DFT-HSE06 predicts that Cd on Ga's site next to a vacancy of Ga in wurtzite GaN [P63mc] (net spin 3 μB at charge -1 and 2 μB at charge -2) (remark: the spin is unsure; the pair isn't bound at some charges; such values missed their lab check) has a FWHM at 0 K of the luminescence from hole capture by a centre of charge -2 of 0.34 eV. DFT-PBEsol gives GB diffusion of Y in the Σ5 (210)[001] symmetric tilt GB of fcc Rh (remark: the same calculation in r2SCAN missed its lab check) a sum of migration energy along [001] and any defect formation energy of 2.91 eV.